Computed values

When the point defect Si$_{Sb}$ in zinc-blende gallium antimonide in F$\bar{4}$3m, #216 (charge -1, Td symmetry) is calculated with RPBE at r²SCAN's lattice, the mean Si–Ga distance over 4 neighbors of the defect Si atom in a 64-site cell with one k-point is 2.425 Å.